{"formula": "Ir2S3", "sg": "Pbcn", "case": "(010) surface, 9.0 Å film", "xc": "N12-SX", "calculated smallest valence-to-conduction band gap at the same k-point [eV]": 0.847}
{"formula": "CsPbInCl6", "sg": "P312", "case": "point defect Au_{Pb}, 1/6 substitution", "xc": "DFT (r2SCAN)", "total spin magnetic moment of the cell [μ_B]": 1, "largest local spin magnetic moment μ_spin [μ_B]": 0.457}
{"formula": "LaNi2Zn5", "case": "(010) film, about 7 Å thick (on the ordered crystal's own axes)", "xc": "DFT (r2SCAN)", "mean density of states in a window of roughly ±0.2 eV centred on EF [states/eV per atom]": 0.481}
{"formula": "La2PtGe3", "sg": "Pmm2", "case": "Ca substituting for La (next to 8 Ge and 4 Pt), 1 in 8", "xc": "DFT (r2SCAN)", "mean density of states in a window of roughly ±0.4 eV centred on EF [states/eV per atom]": 0.393}
{"formula": "Ba2Cu4SnSb3", "sg": "P-4m2", "case": "point defect B_{i} (q = 0), 30 atoms/cell", "xc": "DFT (r2SCAN)", "greatest distance moved by any host atom [Å]": 0.401}
{"formula": "infinite-layer SrCuO2", "case": "point defect Si_{Cu}, 1/8 substitution", "xc": "DFT (r2SCAN)", "mean density of states in a window of roughly ±0.4 eV centred on EF [states/eV per atom]": 0.242}
{"formula": "YRhZn3Cd", "sg": "R3m", "xc": "DFT (r2SCAN)", "atomic volume [Å³ per atom]": 16.8}
{"formula": "Fr8HfZrTe8", "sg": "Amm2", "xc": "DFT (r2SCAN)", "CBM effective mass [m0]": 1.22}
{"formula": "ZnCdSnGeAs4", "sg": "P1", "xc": "hybrid DFT (HSE06)", "remark": "doubtful: it includes the strain energy of another functional's geometry", "enthalpy of mixing ΔH_mix from the P1 end members ZnCdGe2As4 and ZnCdSn2As4 [meV per atom]": 6.229}
{"formula": "6R-TaSe2", "case": "point defect Cl_{Se} (site 2 of 4), 1/16 substitution", "xc": "DFT (LDA)", "mean density of states in a window of roughly ±0.4 eV centred on EF [states/eV per atom]": 0.470}
{"formula": "MgZnO2(001)", "sg": "I4_1/amd", "case": "thickness t = 4.3 Å", "xc": "DFT (r2SCAN)", "E_vac − E_CBM [eV]": 2.88}
{"formula": "VRh5(010)", "sg": "Cmmm", "case": "thickness t = 5.6 Å", "xc": "r2SCAN+SOC", "mean density of states in a window of roughly ±0.2 eV centred on EF [states/eV per atom]": 0.933}
{"formula": "Sr3Pd2Sn3", "sg": "C2/m", "xc": "HSE12s", "mean density of states in a window of roughly ±0.2 eV centred on EF [states/eV per atom]": 0.419}
{"formula": "MoPt5(10-10)", "sg": "P-62m", "case": "thickness t = 8.3 Å", "xc": "MEAM (force field)", "surface energy per unit area [J/m^2]": 2.32}
{"formula": "Mo4Cr3", "sg": "I4/mmm", "case": "point defect W_{Cr} (8-fold site), 1/15 substitution", "xc": "DFT (r2SCAN)", "unit-cell parameter a [Å]": 3.042, "c [Å]": 21.24, "⟨dNN⟩ (dopant site, 8-fold coordination) [Å]": 2.657, "per-atom volume change ΔV/V0 [%]": 1.018}
{"formula": "Li2CdGe", "sg": "Fm-3m", "xc": "DFT (r2SCAN)", "mean density of states in a window of roughly ±0.2 eV centred on EF [states/eV per atom]": 0.320, "⟨vF⟩ [10⁵ m/s]": 8.532}
{"formula": "Pb3CdSn3Te7", "sg": "P1", "xc": "DFT-PBEsol", "calculated ε(lowest unoccupied) − ε(highest occupied) [eV]": 0.143}
{"formula": "ZrPtIn", "sg": "F-43m", "case": "Ni substituting for Pt, 1 in 8", "xc": "DFT-PBEsol", "substitutional energy [eV]": 1.16}
{"formula": "Be4Si3GeP2Sb2As4", "sg": "P1", "xc": "DFT-PBEsol", "ΔEf [eV atom⁻¹]": -0.11}
{"formula": "TiRuRhAl", "sg": "F-43m", "xc": "optB88-vdW", "remark": "doubtful: it includes the strain energy of another functional's geometry", "ΔEf [eV atom⁻¹]": -0.96}
{"formula": "MgSc6SnN8", "sg": "P-42m", "case": "point defect C_{N} (next to 1 Mg and 3 Sc), 1/16 substitution", "xc": "r2SCAN+D3(BJ)-ATM", "calculated largest eigenvalue gap in the neighborhood of the Fermi level [eV]": 0.783, "calculated ε(lowest unoccupied) − ε(highest occupied) [eV]": 0.783}
{"formula": "YSc2Pd4Zn", "sg": "R-3m", "xc": "PET-OMAD-S (machine-learned potential)", "remark": "without LO-TO splitting", "highest Γ-point phonon frequency [cm-1]": 227}
{"formula": "Y5Pd4Ga", "sg": "P4/mmm", "case": "point defect B_{i} (q = 0), 40 atoms/cell", "xc": "DFT-PBEsol", "mean density of states in a window of roughly ±0.4 eV centred on EF [states/eV per atom]": 0.611}
{"formula": "Y6AsSe5(010)", "sg": "C2/m", "case": "thickness t = 12.1 Å", "xc": "GAM", "remark": "doubtful: it includes the strain energy of another functional's geometry", "surface energy per unit area [J/m^2]": 0.67}
{"formula": "Sr2MgZn", "sg": "P4/mmm", "case": "(110) surface, 8.2 Å film", "xc": "hybrid DFT (HSE06)", "work function Φ [eV]": 2.66}
{"formula": "Ti4Ag3Au5", "sg": "Imm2", "xc": "AM05", "calculated bandgap [eV]": 0.00}
{"formula": "AuCu14Zn", "sg": "Amm2", "case": "point defect C_{i} (q = 0), 48 atoms/cell", "xc": "DFT (r2SCAN)", "greatest distance moved by any host atom [Å]": 0.125}
{"formula": "FrNaH2", "sg": "P4/nmm", "xc": "DFT-PBEsol", "remark": "without LO-TO splitting", "highest Γ-point phonon frequency [cm-1]": 804}
{"formula": "HfTiPd4Al2", "sg": "P-6m2", "xc": "HISS", "mean density of states in a window of roughly ±0.2 eV centred on EF [states/eV per atom]": 0.420}
{"formula": "MgLa2Ir4Si3", "sg": "C222", "case": "point defect Au_{Ir} (site 2 of 3), 1/12 substitution", "xc": "DFT-PBEsol", "substitutional energy [eV]": 1.45}
{"formula": "Li2O", "sg": "Fm-3m", "case": "point defect Be_{Li}, 1/32 substitution", "xc": "DFT-PBEsol", "remark": "doubtful: the moment doesn't fit the electron count, so bands are partly filled on this k-mesh", "total spin magnetic moment of the cell [μ_B]": 0.704, "largest local spin magnetic moment μ_spin [μ_B]": 0.007}
{"formula": "TiV5(110)", "sg": "C2/m", "case": "thickness t = 7.3 Å", "xc": "DFT-PBEsol", "surface energy per unit area [J/m^2]": 2.65}